Calculated properties

Q: What does RPBE//rev-vdW-DF2 give for H2 adsorbed on Ru(0001) precovered with 3.1 Me-amd per nm² (1.59 nm² cell, Me-amd: N,N'-dimethylacetamidinate) (remark: the same calculation in rev-vdW-DF2 missed its lab check on clean surfaces; an adsorbed state may be short-lived; it may split as it lands; the clean surface's cell may differ in width)?
A: The change in adsorption energy relative to the clean surface (positive = weaker binding) is 0.32 eV.

Q: What does PBEsol on r2SCAN+rVV10 geometries give for a wurtzite AlN(0001) film sandwiched between Ti-terminated TiN(111) electrodes under short-circuit conditions (8 cation planes thick, rock-salt TiN strained to fit the film, abrupt single-domain model, with 1 N added for each outermost cation at its top interface, polarized away from the top interface) (remark: not checked against measurements; an electrode reconstructed)?
A: The out-of-plane internal field E_int in the film (positive if parallel to the polarization) is -6.5 MV/cm.

Q: What does transition-state theory on RPBE//r2SCAN+rVV10 give for the reaction C2H5* + H* → C2H6(g) (recombinative desorption) at two neighbouring top atoms (In-C2H5 and In-H) on H-passivated InN(0001), except at the reaction site (H on 3 of every 4 surface atoms, 1.30 nm² slab cell) (remark: r2SCAN+rVV10 missed its lab check on barriers)?
A: The lg(k/s⁻¹) at 400 °C is 1.3, the lg(k/s⁻¹) at 550 °C is 3.5 and the lg(k/s⁻¹) at 700 °C is 5.0.

Q: What does HSE06 give for the Hf–Zr complex (Hf_Si–Zr_Si) in low quartz (silica) (charge +1, spin 1/2, about C1 symmetry, nucleus: Hf with 4 O at 1.90 to 2.08 Å, part of the defect, 2.08 Å from the atom with the most spin) (remark: the isotropic part lacks core polarization)?
A: The smallest-magnitude principal value of the ¹⁷⁷Hf hyperfine tensor is -17.4 MHz, the hafnium-177 hyperfine interaction tensor eigenvalue with the middle absolute value is -29.7 MHz and the hafnium-177 hyperfine interaction tensor eigenvalue farthest from zero is -31.2 MHz.

Task: estimate the harmonic transition-state theory on rev-vdW-DF2 result for the reaction Rh(acac)(cod)* → Rh(cyclo[CH2CH2CHCHCH2CHCHCH])(acac)* + H* on Rh(211) precovered with 7.9 NH per nm² (1.78 nm² cell, acac: acetylacetonate, cod: 1,5-cyclooctadiene) (remark: this method missed its lab check on clean surfaces' barriers; the surface itself rearranges; may be too fast, as any rise to the separated fragments isn't counted).
Answer: log10 of the forward rate constant in s⁻¹ at 200 °C -0.9, log10 of the forward rate constant in s⁻¹ at 300 °C 1.4 and log10 of the forward rate constant in s⁻¹ at 400 °C 3.1

Q: What does r2SCAN give for Pt replacing N in tungsten mononitride (WN) in Pm-3m (remark: not checked against measurements)?
A: The heat of solution of platinum (references: bulk Pt, N2) is 4.23 eV.

Task: estimate the G0W0@ωB97X-D3(BJ)//ωB97X-D3(BJ) result for gaseous TeMe(SMe) (name: (methanethiolato)(methyl)tellurium) (remark: not checked against measurements).
Answer: BE of occupied level 8 (levels counted from the highest, degeneracies grouped) 17.9 eV, BE of occupied level 9 (levels counted from the highest, degeneracies grouped) 20.9 eV, BE of occupied level 10 (levels counted from the highest, degeneracies grouped) 23.0 eV and BE of occupied level 11 (levels counted from the highest, degeneracies grouped) 24.3 eV

Task: estimate the transition-state theory on HSE06-D3(BJ)//r2SCAN+rVV10 result for the reaction O-H* + O-Al(iBu)2* → (O)2Al(iBu)* + isobutane (later ligand exchange; following O-H* + Al(iBu)3 → O-Al(iBu)2* + isobutane; the grafted Al is bonded to one O and one OH of the surface) on hydroxylated α-Al2O3(0001), with 15.3 bridging OH per nm² (1.37 nm² cell) (remark: r2SCAN+rVV10 missed its lab check on barriers).
Answer: log₁₀[k(100 °C)/s⁻¹] for the barrier-crossing step 3.0, log₁₀[k(200 °C)/s⁻¹] for the barrier-crossing step 5.2, log₁₀[k(300 °C)/s⁻¹] for the barrier-crossing step 6.6 and log₁₀[k(400 °C)/s⁻¹] for the barrier-crossing step 7.6

Task: estimate the r2SCAN on r2SCAN+rVV10 geometries result for a free-standing (100) film of 8 cation layers cut from rock salt (Fm-3m) AlN (2×2 cell, with 3 H2O taken up on each face per 32 Å² cell) (remark: the same calculation in r2SCAN+rVV10 missed its lab check; it may have no barrier to the lower form; only metastable).
Answer: γ_surf (mean of both faces, relative to the crystal and free H2O at 0 K) -1.3 J/m^2 and adsorption energy per H2O relative to the bare film (negative if favorable) -1.895 eV

Task: estimate the r2SCAN result for antipolar orthorhombic (Pbca) ZrO2 with La on 6.25% of the cation sites, compensating vacancies on 1.56% of the O sites and uncompensated vacancies on 3.12% of the O sites (stress-free, one quasi-random Zr30La2O61 cell) (remark: not checked against measurements).
Answer: energy relative to the polar o-phase (Pca2_1) -6.7 meV per formula unit

Q: What does rev-vdW-DF2 with HSE06 band edges give for P on O's site in Aurivillius-phase SrBi2Ta2O9 in Cmc21 (on the 8b site with 1 Ta neighbours at a mean 1.89 Å, with the pure elements as reservoirs) (remark: an unsure finite-size correction; not checked against measurements)?
A: The formation energy for E_F in the middle of the band gap is -3.33 eV and the most stable charge state with the Fermi level at midgap is 7 e.

Task: estimate the optB88-vdW//rev-vdW-DF2 result for the reaction BH3* → BH2* + H* on Mo(321) precovered with 10.8 F per nm² (1.11 nm² cell) (remark: not checked against measurements; the layer rearranges into a higher form than its reference, and a lower one may exist).
Answer: reaction energy relative to isolated adsorbed species, without coadsorbate interactions 0.09 eV

Task: estimate the r2SCAN result for an O atom (bonded to 1 In, 1 Ga and 1 Zn; 3.79 Å from the defect) at an O vacancy (charge +2; the missing O was bonded to 3 In and 1 Zn; nearest metals In at 2.2 Å, In at 2.4 Å, In at 2.4 Å, Zn at 2.9 Å and Ga at 3.5 Å) in amorphous In-Ga-Zn-O (In:Ga:Zn = 2:1:1) (remark: not checked against measurements; a learned potential made the glass; includes a lasting rearrangement of the glass; without the cell's charged background, about 0.2 eV higher per unit of positive charge; with the core hole its sign may differ).
Answer: O 1s binding energy shift in the initial-state approximation, relative to the O mean in the pristine film -0.41 eV and initial-state ΔBE(O 1s) vs. the same atom without the defect 0.08 eV

Q: What does rev-vdW-DF2 give for an ordered monolayer of the carboxylic acid C13H10O2 (R-COOH → RCOO* + H*, R = biphenyl-4-yl, H* on a surface anion) on bare m-HfO2(001) surface (3.79 × 10¹⁴ molecules/cm², 2 per cell) (remark: this kind of calculation missed its lab check; such changes were mostly too negative; the surface may rebuild to a lower form; includes a rearrangement of the surface)?
A: The ΔΦ (vacuum level shift, no band bending) is -2.45 eV.

Task: estimate the r2SCAN on r2SCAN+rVV10 geometries result for Nb-doped 2H-MoS2 (P63/mmc) with 3.12% of Mo sites substituted (5.8×10²⁰ cm⁻³) (bulk layered structure, periodically repeated neutral impurities, r2SCAN+rVV10 lattice of the pure host, spin-orbit coupling not included) (remark: the same calculation in HSE06 missed its lab check).
Answer: free-hole optical mass m_opt 0.863 m_e and bare plasma frequency ω_p 0.960 eV

Task: estimate the RPBE//r2SCAN+rVV10 result for the reaction BH2* + H* → BH* + H2(g) (elimination from an adsorbed fragment; the group's H leaves with the other site's H, and its B atom bonds to that site) at two bonded surface atoms (Ge-BH2 and Ge-H) on otherwise H-terminated Ge(110) (A = 1.36 nm² per surface cell) (remark: not checked against measurements; other bonds change too).
Answer: reaction energy including product desorption 1.16 eV

Task: estimate the r2SCAN+rVV10 result for a free-standing (110) film of 4 cation layers cut from α-PbO2-type (Pbcn) TiO2 (indexed on a 4.5 × 5.5 × 4.9 Å cell, with 3 H2O taken up on each face per 35 Å² cell) (remark: not checked against measurements; some molecules are loosely bound and turn easily; sensitive to the arrangement of H; the k-mesh can miss a band edge).
Answer: bulk-based electron affinity of the surface with the higher vacuum level 4.19 eV and E_vac − E_CBM(bulk) at the face with the lower vacuum level 3.78 eV

Task: estimate the RPBE//rev-vdW-DF2 result for Co(CH2CHCH2)(CO)3* on Si-terminated CoSi2(111) precovered by CH3* at 5.4 nm⁻² (in-plane cell area 1.49 nm²) (remark: the same calculation in rev-vdW-DF2 missed its lab check on clean surfaces; the surface itself rearranges; it binds differently on the clean surface).
Answer: change in adsorption energy relative to the clean surface (positive = weaker binding) 0.05 eV

Q: What does r2SCAN give for an In atom (with a share of the trapped electrons; neighbours O at 2.09, 2.13 and 2.20 Å; nearest metal In at 2.93 Å; 4.35 Å from the defect) at an O vacancy holding one H (charge -1; as H on metal; the missing O was bonded to 2 In and 1 Ga; nearest metals Ga at 1.9 Å, In at 2.3 Å, In at 2.3 Å, In at 3.3 Å and In at 3.5 Å) in amorphous In-Ga-Zn oxide (In:Ga:Zn = 3:2:1) (remark: a learned potential made the glass; it may ionize in a larger cell; metals trap two of the electrons, and in HSE06 such forms are almost never as stable as charge +1)?
A: The defect-induced increase in the s-electron population of the atom's sphere is 0.19.

Task: estimate the PBEsol result for a single S adatom on W(110) (remark: not checked against measurements).
Answer: atomic adsorption energy with respect to the isolated atom (negative means binding) -6.734 eV

Q: What does r2SCAN + T-matrix and Boltzmann transport give for Si replacing Zr in monoclinic zirconia (charge q = 0, with off-site relaxation of Si, n_def = 1×10²⁰ cm⁻³, avg. over directions) (remark: this method missed its lab check; the host's anharmonic force constants fit less well than usual)?
A: The lattice thermal conductivity at 300 K with defect scattering from the mass difference only is 10.5 W/m-K and the κ_L (300 K, defect IFC perturbation only) is 8.38 W/m-K.

Task: estimate the r2SCAN on r2SCAN+rVV10 geometries result for Si in place of Hf at the 180° domain wall on (010) in polar orthorhombic (Pca21) HfO2 (with the tetragonal pattern kept and the polar layers in register, at -2% biaxial strain across the polar axis, charge 0, defect at (0, 0, 0) of the non-polar parent's cell, one defect per 52 Å² of wall) (remark: not checked against measurements; the wall slides freely from some places; the wall is held partway through a step, so it depends on the defects' spacing).
Answer: binding energy between defect and domain wall, E_b > 0 for attraction 0.705 eV

Q: What does harmonic transition-state theory on rev-vdW-DF2 give for Al(CH3CH(CH2)CH3)2Cl* → Al(CH3CH(CH2)CH3)2* + Cl* on the Al-terminated Ni2Al3(10-11) surface (remark: this method missed its lab check on barriers)?
A: The log10 of the forward rate constant in s⁻¹ at 200 °C is 9.4, the log10 of the forward rate constant in s⁻¹ at 300 °C is 10.0, the log10 of the forward rate constant in s⁻¹ at 400 °C is 10.4, the log10 of the backward rate constant in site⁻¹ s⁻¹ at 300 °C and unit coverages is 8.3 and the log10 of the reactive sticking probability at 300 °C is 0.0.

Task: estimate the PBEsol ΔSCF on r2SCAN+rVV10 geometries result for a C atom (bonded to H and 2 C; one of 5 alike) of intact adsorbed aniline on hydroxylated hexagonal La2O3(0001), with 10.0 OH per nm² (coverage 0.83 per nm²) (remark: its lab check passed, but had no case like this; one of several forms of this termination; the surface is metastable, as it has a lower form; a bond of the surface opens; a little less sure, as it converged slowly).
Answer: C 1s core ionization energy (relative to the vacuum level of the surface with no adsorbate, calibrated using one experimental peak) 288.95 eV

Task: estimate the PBEsol on HSE06 geometries result for the F–N complex (F_O–N_O) in magnesium oxide (MgO) in Fm-3m (charge +1, spin 1/2, about C2 symmetry, nucleus: Mg with 5 O at 2.05 to 2.11 Å and 1 N at 2.17 Å, 2.17 Å from the atom with the most spin, mean of 2 alike) (remark: the isotropic part lacks core polarization).
Answer: isotropic hyperfine constant a(²⁵Mg) -2.99 MHz and ²⁵Mg axial hyperfine parameter b (A∥ = a + 2b) -1.49 MHz

Task: estimate the HSE06 result for Br replacing O in c-indium oxide (charge +2, spin 1/2, about C1 symmetry, nucleus: Br with 1 O at 2.36 Å and 4 In at 2.48 to 2.97 Å, part of the defect, 2.36 Å from the atom with the most spin).
Answer: quadrupole coupling constant C_Q of ⁷⁹Br 180 MHz, quadrupolar asymmetry parameter η_Q 0.11, Voronoi atomic spin population ρ 0.215 electrons, atomic s spin population ρ_s (PAW sphere) 0.012 electrons, spin-up minus spin-down p occupation in the atom's PAW sphere 0.163 electrons and N_d↑ − N_d↓ in the atom's PAW sphere 0.004 electrons

Q: What does r2SCAN+rVV10 give for monoclinic (P21/c) ZrO2 with Ba on 3.12% of the cation sites and W on 3.12% of the cation sites (stress-free, one quasi-random Zr30BaWO64 cell)?
A: The mean Born charge of barium is 2.90 e, the mean Born charge of zirconium is 5.33 e, the mean Born charge of tungsten is 6.87 e and the mean Born charge of oxygen is -2.65 e.

Q: What does HSE06 ΔSCF on r2SCAN+rVV10 geometries give for an O atom (in ClHOSn; bonded to H and Sn, and to Zn of the surface; donating an H bond to O) of the adsorbed product of the step O-SnCl3* + H2O → O-SnCl2(OH)* + HCl (earlier: SnCl4 binds at O-H and loses Cl as HCl) on hydroxylated wurtzite ZnO(0001), with 5.6 bridging OH per nm² (coverage 0.92 per nm²) (remark: not checked against measurements; the slab has an unscreened polarization field; the product may have lower forms)?
A: The O 1s BE shift from O with 2 bonded H neighbors in H2O vapor is -5.51 eV.

Q: What does r2SCAN ΔSCF on HSE06 geometries give for a Ge atom (bonded to 2 Si at 2.40 to 2.45 Å and 1 Ge at 2.48 Å; 0.0 Å from the defect's centre; 1.0 Å into the Si0.75Ge0.25 from the interface) at a Ge dangling bond (backed by two Si and one Ge) (charge -1; 1.0 Å into the Si0.75Ge0.25 from the interface) in a stack of SiO2/Si0.75Ge0.25(001) with the substrate at its relaxed lattice constant (remark: atoms' shifts narrowly missed their lab check; one small model of the interface; the alloy is an ordered stand-in)?
A: The Ge 2p XPS chemical shift relative to the average binding energy inside defect-free Si0.75Ge0.25 is -1.49 eV.

Task: estimate the r2SCAN+rVV10//rev-vdW-DF2 result for bond cleavage in O3* to yield O2* and O* on Ir(111) with an acetylacetonate adlayer of 1.9 ligands nm⁻² (1.61 nm² cell, acac: acetylacetonate) (remark: the same calculation in rev-vdW-DF2 missed its lab check on clean surfaces' barriers; no saddle was found on the path).
Answer: highest energy on the proposed pathway, relative to the vapour-phase reactant -3.25 eV

Q: What does r2SCAN+rVV10 give for Re adatom on a free-standing 1H-WSe2 monolayer with a nearest-neighbour Se divacancy in the top layer (adsorbed state for incidence from below) (remark: this method missed its lab check)?
A: The height above the mid-plane of the sheet is -0.28 Å.

Q: What does r2SCAN on HSE06 geometries give for the Ge–Mn complex (Ge_Ga–Mn_Ga) in wurtzite gallium nitride (charge +1, spin 2, about C1 symmetry, nucleus: N with 1 Mn at 1.92 Å and 3 Ga at 1.97 Å, 1.92 Å from the atom with the most spin)?
A: The C_Q(¹⁴N) is 0.88 MHz and the Voronoi atomic spin population ρ is -0.057 electrons.